Cl12K4RhSb (No. 123) by r²SCAN+rVV10 => calculated band gap 0.23 eV
LiNiBr4 (lithium nickel bromide) (No. 14) by r²SCAN+U+rVV10 => calculated band gap 0.00 eV
YInBr6 (C2) by HSE => calculated band gap 3.77 eV
VF4 (vanadium tetrafluoride) (No. 55) by HSE => calculated band gap 4.00 eV
Mn2UNpO8 (manganese uranium neptunium oxide) (No. 65) by HSE => calculated band gap 1.32 eV
InTiMoO6 (indium titanium molybdenum oxide) (No. 102) by r²SCAN+U => calculated band gap 1.83 eV
SrPaNb2O8 (I-4) by HSE => calculated band gap 2.29 eV
C15H11N3O6 (No. 2) by HSE => calculated band gap 3.72 eV